Calculated properties

TaWCN (space group Cm) by PBE -> DOS at the Fermi level 0.092 states/eV per atom
rhombohedral HfTaC₂ (space group R3̄m, #166), on the lattice of TiTaC2 by WC -> DOS at the Fermi level 0.259 states/eV per atom, mean carrier speed at the Fermi energy 8.392 10⁵ m/s
tetragonal Co₂ZrSi₂ (space group I4/mmm, #139) by AM05 -> DOS at the Fermi level 0.494 states/eV per atom
BiNbSe4 (space group Cmmm) by revPBE -> DOS at the Fermi level 0.243 states/eV per atom
orthorhombic Cu₅NiSn₂ (space group Amm2, #38), at 2.5 GPa by LDA -> DOS at the Fermi level 0.378 states/eV per atom
rhombohedral BeGeAs₂ (space group R3m, #160) by PBE+D3 -> DOS at the Fermi level 0.047 states/eV per atom
hexagonal NiAg (space group P6̄m2, #187) by revPBE -> DOS at the Fermi level 1.040 states/eV per atom, mean carrier speed at the Fermi energy 2.987 10⁵ m/s, Hill shear modulus 44.13 GPa, polycrystalline Young's modulus (Hill) 118.4 GPa, elastic stiffness constant C11 198.1 GPa, elastic stiffness constant C12 115.0 GPa
Ta4C3N (space group Fmm2), +3.38% shear strain between [100] and [010] by WC -> DOS at the Fermi level 0.610 states/eV per atom
tetragonal CdAuSb (space group P4/nmm, #129) by WC -> DOS at the Fermi level 0.283 states/eV per atom
ordered W₀.₅Mo₀.₅Te₂, sheet, -1% uniaxial strain along a shortest lattice vector by PBEsol -> DOS at the Fermi level 0.218 states/eV per atom, total energy per atom referenced to zero strain 0.872 meV atom⁻¹, uniaxial stress (tension positive) -0.542 N/m
FeCoNi (space group I4mm), at 4 GPa by PBE -> DOS at the Fermi level 1.245 states/eV per atom, mean carrier speed at the Fermi energy 2.433 10⁵ m/s, DOS spin polarization near EF -71.88 %, maximum atom-resolved spin moment 2.570 μB
thallium phosphide (TlP), sheet by WC -> DOS at the Fermi level 0.431 states/eV per atom
hexagonal ordered Ta₀.₅Nb₀.₅C (space group P6̄m2, #187), +0.75% biaxial strain in the (10-10) plane by r2SCAN -> DOS at the Fermi level 0.776 states/eV per atom, mean carrier speed at the Fermi energy 3.792 10⁵ m/s
InAlAsSb (space group R3m), on the lattice of GaAlAsSb by PBE+SOC -> DOS at the Fermi level 0.023 states/eV per atom
NaCl-type copper monoxide, at 12 GPa by PBEsol -> DOS at the Fermi level 0.667 states/eV per atom, mean carrier speed at the Fermi energy 4.981 10⁵ m/s
tetragonal HfNbNi₂ (space group P4/mmm, #123) by PBE -> DOS at the Fermi level 1.141 states/eV per atom, mean carrier speed at the Fermi energy 3.121 10⁵ m/s
C54-titanium disilicide, -2.4% biaxial strain in the (010) plane by LDA -> DOS at the Fermi level 0.374 states/eV per atom
tetragonal Y₂MnFePb₂ (space group P4̄m2, #115) by PBEsol -> DOS at the Fermi level 0.962 states/eV per atom, DOS spin polarization near EF -41.11 %, maximum atom-resolved spin moment 3.406 μB
trigonal WTaS₂Se₂ (space group P3m1, #156) by TPSS -> DOS at the Fermi level 0.482 states/eV per atom
TiAl2 (space group I4/mmm) by PBEsol -> DOS at the Fermi level 0.501 states/eV per atom, mean carrier speed at the Fermi energy 5.204 10⁵ m/s
orthorhombic TiMo (space group Cmmm, #65), at 4 GPa by PBEsol+SOC -> DOS at the Fermi level 1.147 states/eV per atom, mean carrier speed at the Fermi energy 4.446 10⁵ m/s
Pb (space group Fm-3m) by LDA -> DOS at the Fermi level 0.480 states/eV per atom, mean carrier speed at the Fermi energy 14.64 10⁵ m/s
monoclinic CoNiGeSi (space group P2₁, #4), -0.5% biaxial strain in the (100) plane by PBEsol -> DOS at the Fermi level 0.457 states/eV per atom, total energy per atom referenced to zero strain 0.530 meV atom⁻¹, average of the two in-plane principal stresses (tension taken as positive) -1.420 GPa
tetragonal CSi₃ (space group P4̄m2, #115) by PBE -> DOS at the Fermi level 0.113 states/eV per atom